Computed values

We ran r²SCAN on Ni2ZrB2 [I4/mmm] (remark: metallic, and in good metals electrons carry most of the heat) and found that its electronic thermal conductivity by Wiedemann Franz at 300 K is 50 W/(m K), its bulk over shear modulus is 1.61, its longitudinal sound speed is 7.76 km/s, its transverse sound speed is 4.52 km/s, its mean sound speed is 5.02 km/s, its Debye temperature is 687 K and its minimum lattice thermal conductivity is 2.0 W/(m K). When LaMg6Ag [R-3m] is calculated with r²SCAN, the formation energy is -0.07 eV/atom. When Sn7Mg12Sr2 [P-3] is calculated with r²SCAN, the resistivity times mean free path along worst axis is 398 ×10⁻¹⁶ Ω m². We ran r²SCAN on CaMgPd2Si2 [P-3m1] and found that its formation energy is -0.69 eV/atom. We ran r2SCAN shifted to the HSE06 gap with spin–orbit coupling on layered double perovskite CdBi2Cs4Cl12 and found that its refractive index at long wavelengths is 1.86, its electronic permittivity is 3.45, its refractive index at 589 nm is 1.93, its birefringence at long wavelengths is 0.005, its birefringence at 589 nm is 0.006 and its Abbe number is 15. We ran r²SCAN on Ga3Rh2Ca2 [C2/m] and found that its volume is 19.4 Å³/atom. We ran r²SCAN on GaMg3 [P6_3/mmc] and found that its width of hyperbolic range is 0.00 eV and its mean interband ε2 from 800 to 2500 nm is 56. When BaHTe [R3m] is calculated with r2SCAN+rVV10 shifted to the HSE06 gap, the refractive index at 589 nm (across c) is 2.52 and the refractive index at 589 nm (along c) is 2.61. We ran r2SCAN+U on cobalt gallate (CoGa2O4) [Imma] and found that its bulk over shear modulus is 2.35, its longitudinal sound speed is 7.28 km/s, its transverse sound speed is 3.79 km/s, its mean sound speed is 4.24 km/s, its Debye temperature is 581 K and its minimum lattice thermal conductivity is 1.8 W/(m K). We ran r²SCAN on cubic perovskite barium titanate and found that its mean Bader basin volume (Ba) is 20.2 Å³, its mean Bader basin volume (Ti) is 7.0 Å³ and its mean Bader basin volume (O) is 12.2 Å³. We ran r2SCAN+U on V6O7F5 [P1] and found that its mean Bader basin volume (V) is 7.9 Å³, its mean Bader basin volume (O) is 12.6 Å³ and its mean Bader basin volume (F) is 11.5 Å³. We ran r²SCAN on CuTi4S8 [F-43m] and found that its electrons per atom (filled shells, Cu 3d) is 9.6, its band centre from the Fermi level (filled shells, Cu 3d) is -2.59 eV, its electrons per atom (filled shells, Ti 3d) is 2.6, its band centre from the Fermi level (filled shells, Ti 3d) is -3.60 eV, its electrons per atom (filled shells, S 3p) is 4.6 and its band centre from the Fermi level (filled shells, S 3p) is -3.75 eV. When SrCaMgBi2 [Cmc21] is calculated with r2SCAN+rVV10, the calculated band gap is 0.52 eV. When ZnSnB2O6 [R-3] is calculated with r2SCAN shifted to the HSE06 gap, the refractive index at 589 nm (across c) is 1.85 and the refractive index at 589 nm (along c) is 1.77. We ran HSE06 on NiTiP2 [P4/nmm] and found that its calculated band gap is 0.00 eV. When RhCo3Mn4 [I4/mmm] is calculated with r²SCAN, the absorption of a small sphere in water (400 to 700 nm) is 9.6 μm²/μm³ and the absorption of a small sphere in water (700 to 1350 nm) is 8.1 μm²/μm³. When MnGeO [Cm] is calculated with r²SCAN, the largest spin moment within a sphere is 3.56 μB. We ran r²SCAN on Y5Se [Cm] and found that its nearest neighbours (Y–Se) is 2.88 Å and its nearest neighbours (Y–Y) is 3.40 Å. When α-cristobalite-type beryllium fluoride is calculated with r²SCAN, the hole mass (in the ab plane) is 7.6 m_e and the hole mass (along c) is 5.3 m_e. We ran r²SCAN on Al2Ag2Sr [I4/mmm] and found that its plasma frequency is 6.07 eV, its rms Fermi velocity is 8.17 ×10⁵ m/s, its resistivity times mean free path is 11.3 ×10⁻¹⁶ Ω m², its lowest plasma frequency is 4.82 eV, its highest plasma frequency is 6.61 eV and its resistivity times mean free path along best axis is 9.60 ×10⁻¹⁶ Ω m². We ran r²SCAN on Sn4AgRh [I4/mcm] and found that its bulk modulus is 83 GPa. We ran r2SCAN+rVV10 on BSeF [Pm] and found that its electron mass (along b) is 0.17 m_e, its electron mass (at 15° from a) is 1.8 m_e and its electron mass (at 15° from the normal to the ab plane) is 3.1 m_e. When Ga2RhFe [P4/mmm] is calculated with r²SCAN, the nearest neighbours (Fe–Ga) is 2.58 Å and the nearest neighbours (Rh–Ga) is 2.59 Å. When Cs3HgH5 [I4/mcm] is calculated with HSE06, the calculated least direct gap is 3.74 eV, the calculated band gap with spin-orbit coupling is 3.69 eV and the calculated least direct gap with spin-orbit coupling is 3.74 eV. We ran r²SCAN on mcbirneyite (copper(II) orthovanadate) and found that its elastic constant (C45) is -5.3 GPa, its elastic constant (C46) is 5.6 GPa and its elastic constant (C56) is -11.0 GPa. We ran r²SCAN on Ir5WV4 [P4/mmm] and found that its interband ε2 (3 eV) is 28 and its interband ε2 (5 eV) is 12. We ran r²SCAN on Ga5PdLa3O14 [P321] and found that its electron effective mass is 6.00 m_e. We ran r²SCAN on recoil-free γ-ray resonance absorption by antimony-121 in Sm3SbO7 [Cmcm] and found that its isomer shift against InSb (Sb) is 7.97 mm/s, its quadrupole coupling (Sb) is -6.16 mm/s, its field gradient Vzz (Sb) is 14.0 ×10²¹ V/m² and its field gradient's asymmetry (Sb) is 0.31. When ordered BaMg1.5Zn0.5Sn2 [P-4m2] is calculated with r²SCAN, the states at Fermi level with spin-orbit coupling is 0.21 per eV per atom. When ZnCaSi [P6_3/mmc] is calculated with r²SCAN, the plasma frequency is 1.54 eV, the rms Fermi velocity is 3.61 ×10⁵ m/s, the resistivity times mean free path is 92.3 ×10⁻¹⁶ Ω m², the lowest plasma frequency is 1.22 eV, the highest plasma frequency is 1.67 eV and the resistivity times mean free path along best axis is 91.5 ×10⁻¹⁶ Ω m². When neptunyl fluoride (NpO2F2) [R-3m] is calculated with r2SCAN+rVV10, the largest spin moment within a sphere is 0.75 μB. We ran r²SCAN on Ni6YSi4 [P-6m2] and found that its permittivity at 633 nm (ε1) is 2.2 and its permittivity at 633 nm (ε2) is 18.